Task: estimate the r2SCAN result for Zr2CS MAX phase.
Answer: density of states within about 0.4 eV of the Fermi energy 0.234 states/eV per atom

Q: What does PBEsol give for NbSiC2 (space group P63mc)?
A: The ρ is 4.951 g/cm³, the mean NN distance is 1.954 Å, the lattice constant a is 3.202 Å, the lattice parameter c is 10.95 Å and the average bond length from Nb to its 4 closest atoms is 2.070 Å.